DFT results

Formula & System & Functional & Remark & Transition level above valence band of Al0.25Ga0.75N (+2/+1) [eV] \\
\hline
N dangling bond backed by two Si and one Al, with the N replaced by Se, near the Si3N4/polar Al0.25Ga0.75N interfaces & 1.1 Å into the amorphous Si3N4 from interface 1, the metal face, (0001), of Al0.25Ga0.75N against Si3N4 & HSE06 & one site in one model; a metastable level; the glass itself may hold the carrier; involves a charge at which the stack's own anions bond to each other; the defect moves or rebonds away from this site; the carrier is trapped on other atoms nearby; this method missed its lab check & 0.77 \\